Computed values

## A-type NiSi2/Si (Pt first, doping 3 × 10²⁰ cm⁻³)
Our DFT code (PBE) results
n-type SBH: 0.399 eV
interface separation work (W_sep): 1.86 J m-2
depth of the Fermi level in the slab's own bands: 0.00 eV
log10 specific contact resistivity, p-type: -8.99 Ω cm²

## Ga2O3 grown in a hydrogen ambient (10^−2 bar, 1000 °C, anion share 1) with Mg at a doping level of 10^16.7 cm⁻³ and given a post-growth anneal at 700 °C
HSE with 33% exact exchange results
remark: hydrogen from H2 or its compound with the anion, whichever gives it the lower chemical potential
acceptor ionization energy: 1.25 eV

## rhombohedral YRaS2 (R-3m)
r2SCAN results
specific surface energy of the easiest face in its most favourable termination: 0.50 J m-2
WF of the most easily formed facet in its most stable termination: 1.64 eV

## Sc2ZrTiN4 (I4/mmm)
r2SCAN results
net magnetization: 0.0 μ_B/atom

## cubic perovskite potassium magnesium fluoride
HSE06 results
computed bandgap energy: 9.7 eV

## double perovskite ReBa2LiO6 (Fm-3m), (111)-oriented surface
band alignment (HSE06, as a correction to r2SCAN+rVV10) results
energy difference E_C − E(H⁺/H₂) at pH 7 (HSE06, vacuum scale): 1.75 eV
band-edge overpotential for oxygen evolution χ(O₂) at pH 7 (HSE06): 0.27 eV
min(HER margin, OER margin) at pH = 7 from HSE06: 0.27 eV

## 4H-SiC sample with 10^20.25 aluminum impurity atoms per cubic centimeter, grown at an anion share of 1 and a temperature of 2200 °C
Our DFT code (r2SCAN) results
common logarithm of the number of holes per cubic centimeter: 19.90
log10 of the compensating charge density in e/cm³: 15.89
dopant supersaturation: -0.422 eV

## GaSb grown in a hydrogen ambient (10^−1 bar, 700 °C, anion share 0.75) with Zn at a doping level of 10^20.7 cm⁻³ and given a post-growth anneal at 400 °C
VASP (PBEsol with hybrid band edges) results
common logarithm of the number of holes per cubic centimeter: 20.63
acceptor ionization energy: 0.0107 eV

## cubic PdYPo (F-43m)
r2SCAN+rVV10 results
net magnetization: 0.0 μ_B/atom

## cubic TiCu4Se4 (P-43m)
r2SCAN results
formation energy from the elements: -0.6 eV per atom

## tetragonal Zr3PbSi4O16 (P-4m2)
r2SCAN+rVV10 results
static k value: 12

## L1_2 Al3Hf at Hf richness 0.2
VASP (PBEsol) results
area fraction of {100} facets: 27.5 %
exposure percentage of the dominant crystal planes: 52.8 %
average electronic work function (EWF): 4.28 eV
mean surface stress τ: 2.89 N/m